Calculated properties

amorphous InGaZnO4 of low density (4.75 g/cm³), Ga atom (neighbours O at 1.83, 1.84 and 1.84 Å; H at 1.60 Å; nearest metal Zn at 2.94 Å; 1.6 Å from the defect) at an O vacancy holding one H (charge -1; as H on metal; the missing O was bonded to 1 Ga and 3 Zn; nearest metals Ga at 1.7 Å, Zn at 1.8 Å, Zn at 2.1 Å, Ga at 3.7 Å and In at 3.7 Å) by HSE06 ΔSCF on r2SCAN geometries (remark: not checked against measurements; a learned potential made the glass; it may ionize in a larger cell; metals trap two of the electrons, and in HSE06 such forms are almost never as stable as charge +1; without the cell's charged background, about 0.2 eV higher per unit of positive charge) -> core-level Ga 2p binding-energy shift (relative to its element's mean in the defect-free film) 0.07 eV
wurtzite GaN (space group P63mc), As on N's site next to interstitial H, charge +1, atom: Ga with 2 N at 1.85 Å, 1 H at 1.89 Å and 1 As at 2.27 Å, 1.9 Å from the defect by r2SCAN ΔSCF (remark: such values missed their lab check, which had only other elements) -> core-level Ga 2p binding-energy shift (relative to the perfect crystal) 1.19 eV, initial-state part of the Ga 2p shift (relative to the perfect crystal) 1.53 eV, final-state (screening) part of the Ga 2p shift (relative to the perfect crystal) -0.34 eV
amorphous In-Ga-O with In:Ga = 1:5, Ga atom (neighbours O at 1.88, 1.93, 2.00 and 2.16 Å; H at 1.55 Å; nearest metal Ga at 2.83 Å; 1.55 Å from the defect) at an O vacancy holding two H (charge +2; as one H on metal and a hydroxyl; the missing O was bonded to 3 Ga; nearest metals Ga at 2.0 Å, Ga at 2.2 Å, Ga at 2.6 Å, Ga at 3.2 Å and Ga at 3.4 Å) by r2SCAN ΔSCF (remark: not checked against measurements; a learned potential made the glass; without the cell's charged background, about 0.2 eV higher per unit of positive charge) -> core-level Ga 2p binding-energy shift (relative to its element's mean in the defect-free film) -0.09 eV
amorphous In-Ga-Zn oxide (In:Ga:Zn = 5:1:3), Ga atom (neighbours O at 1.84, 1.85, 1.85 and 1.90 Å; nearest metal Zn at 2.99 Å), defect-free, quenched sample 4 by LAK ΔSCF on r2SCAN geometries (remark: not checked against measurements; a learned potential made the glass) -> core-level Ga 2p binding-energy shift (relative to its element's mean in the defect-free film) -0.11 eV